DFT results

AgZn3GaS5 (space group P1) by perturbation theory (r2SCAN) → ε_∞ used in AMSET 5.7
Sc4Al4O11 (space group P1) by perturbation theory (r2SCAN) → ε_∞ used in AMSET 5.1
rhombohedral InGaAsP (space group R3m, rhombohedral), temperature: 600, bands: hse06, carriers: holes, doping: 19 by perturbation theory (r2SCAN) → ε_∞ used in AMSET 11.2
tetragonal MgZnSi₂P₄ (space group I4̄, tetragonal) by perturbation theory (r2SCAN) → ε_∞ used in AMSET 8.6